Calculated properties

* orthorhombic HfAgRbSe3 (space group Cmcm), (130)-oriented surface: DFT (r2SCAN) surface energy 0.3 J/m^2
* Nb4AlC3 (space group P63/mmc): phonons alone in r²SCAN, at 300 K electronic mean free path ℓ at T = 300 K 5.6 nm, resistivity due to electron-phonon scattering at 300 K 42.42 uOhm cm [measured: resistivity 75.2 μΩ cm (Ti4AlN3 type, ceramic, 300 K, electrical conductivity)]
* orthorhombic NiHfGe (space group Pnma): DFT (r2SCAN) theoretical density 11.33 g/cm3, energy relative to competing phases 37 meV per atom, cohesive energy of the solid 5.73 eV/atom, DOS at the Fermi level 0.12 per eV per atom
* tetragonal AgCsO (space group I4/mmm): DFT (r2SCAN) incompressibility 25 GPa
* tetragonal GaAg3Sc4 (space group P4/mmm): DFT (r2SCAN) ΔHf -0.4 eV/atom
* orthorhombic AlZnSbTe (space group Pmn21), temperature: 300: r²SCAN+rVV10 LTC in the direction of easiest heat flow at 300 K from the phonon Boltzmann equation at the r2SCAN level 16.32 W/mK, Tr(κL)/3 of the isotopically pure material at 300 K (BTE, r2SCAN functional) 15.89 W/mK, τ_4ph⁻¹/τ_tot⁻¹ for heat-carrying modes (r2SCAN-BTE, T = 300 K) 14.3 %, Λ50 at 300 K (phonon BTE, r2SCAN) 263.5 nm, κL along a at 300 K (BTE, r2SCAN) 16.32 W/mK, b-axis lattice thermal conductivity at 300 K from the Boltzmann transport equation with r2SCAN 15.10 W/mK
* monoclinic Sn5O6 (space group P21/c): r²SCAN+rVV10 calculated band gap 1.7 eV
* Nd2Zn6Ge3 (space group P-62m): DFT (r2SCAN) photon-energy span of the hyperbolic band 0.00 eV, C*ab 2, lightness L* 82, redness (a*) -2, CIE 1976 colour parameter b* 0.0, minimum plasma energy over polarizations 1.69 eV
* Ga2Si2O7 (space group C2/c), temperature: 300: Boltzmann equation in the hybrid HSE06 Tr(κph)/3 at 300 K at the HSE06 level 13.06 W/mK, average phonon linewidth as a percentage of frequency at 300 K from a BTE calculation at the HSE06 level 1.23 %, off-diagonal fraction κOD/κL at 300 K from phonon Boltzmann transport at the HSE06 level 2.92 %
* CuV2O6 (space group P-1): Boltzmann equation in the hybrid HSE06 (remark: without scattering by spins) ratio of largest to smallest principal lattice thermal conductivity at 300 K from the phonon Boltzmann equation at the HSE06 level 2.76, κL along the lowest-κ direction at 300 K (HSE06, BTE) 2.36 W/mK, Tr(κph)/3 at 300 K at the HSE06 level 4.5 W/mK
* FeNiAl5 (space group Amm2): phonons alone in r²SCAN, at 300 K electronic mean free path ℓ at T = 300 K calculated with r²SCAN 10.7 nm
* orthorhombic AuY3O (space group Pnma), (100)-oriented surface: r²SCAN+rVV10 surface energy 1.4 J/m^2
* Sc3CoC4 (space group Immm): r²SCAN+rVV10, with independent particles Im(ñ) of the film at 248 nm 1.73, 248 nm refractive index (RI) of the film 2.25
* tetragonal Co5Fe11 (space group P4/mmm), (201)-oriented surface: DFT (r2SCAN) surface energy 2.8 J/m^2
* hexagonal MgB2, (11-22)-oriented surface: DFT-PBEsol surface energy 2.1 J/m^2
* orthorhombic Hf5C4N (space group Immm): DFT (r2SCAN) photon-energy span of the hyperbolic band 0.00 eV, C*ab 2, lightness L* 67.2, redness (a*) 0.00, CIE 1976 colour parameter b* 2, minimum plasma energy over polarizations 3.94 eV